Q: What does r2SCAN+D3(BJ) give for YTaS4 (P2/m)?
A: The density ρ is 4.806 g/cc, the mean nearest-neighbour (NN) spacing is 2.487 Å, the lattice constant a is 5.768 Å, the cell parameter along the b axis is 3.647 Å, the lattice constant c is 6.540 Å and the conventional unit cell angle β is 91.00 degrees.

Q: What does HSE06 give for VRuCoSi3 (Pmm2) (remark: doubtful: it includes the strain energy of another functional's geometry)?
A: The formation enthalpy is -0.35 eV per atom.

Q: What does HSE06 give for Rb3ClBr2 (P-3m1)?
A: The elastic modulus C33 is 19.54 GPa, the elastic modulus C44 is 10.15 GPa, the ν (Hill average) is 0.274, the longitudinal sound speed in the polycrystalline material is 2.715 km s⁻¹, the speed of sound (shear waves, polycrystal) is 1.514 km s⁻¹ and the Θ_D (elastic) is 146.1 K.

Task: estimate the SOGGA result for Nb5Ni (Cmmm) (-2% uniaxial strain along [001]).
Answer: mean density of states in a window of roughly ±0.2 eV centred on E_F 1.026 states/eV per atom

Q: What does r²SCAN give for Li3GaN2 (Ia-3) (-2% biaxial strain in the (110) plane)?
A: The static relative permittivity is 10.2.

Q: What does PBEsol give for ordered GeS0.25Te0.75 (R3m) (remark: without LO-TO splitting)?
A: The highest-frequency Γ mode without LO–TO splitting is 231 cm-1.

Task: estimate the r²SCAN result for Ti3MoCo2Si3 (Amm2).
Answer: lattice constant a 3.446 Å, cell parameter along the b axis 10.77 Å, lattice constant c 6.540 Å, density ρ 6.046 g/cc, mean nearest-neighbour (NN) spacing 2.410 Å and minimum first-shell distance around Co 2.278 Å

Task: estimate the PET-OMAD-S (machine-learned potential) result for SrLaCu2In12 (I4/mmm).
Answer: elastic modulus C44 11.74 GPa, ν (Hill average) 0.378, longitudinal sound speed in the polycrystalline material 3.044 km s⁻¹, speed of sound (shear waves, polycrystal) 1.349 km s⁻¹ and Θ_D (elastic) 155.1 K

Task: estimate the PET-OMat-S (machine-learned potential) result for HfTaMn2 (Fm-3m).
Answer: energy difference ΔE with respect to the P4/mmm ordered configuration 4.255 meV per atom

Q: What does r²SCAN give for Ni4BGe (P4/mmm) (on the lattice of Ni4BSi)?
A: The mean nearest-neighbour (NN) spacing is 2.131 Å and the average nearest-neighbor distance at the 8-coordinate Ge site is 2.274 Å.

Q: What does PBEsol give for MoRh6Sn (P4/mmm) (+1% biaxial strain in the (001) plane)?
A: The mean density of states in a window of roughly ±0.2 eV centred on E_F is 0.653 states/eV per atom, the total energy per atom referenced to zero strain is 3.579 meV per atom and the avg. in-plane stress (+ = tension) is 3.894 GPa.

Task: estimate the PET-OMat-S (machine-learned potential) result for Nb3Al (P4/mmm).
Answer: volume per atom 17.7 Å3/atom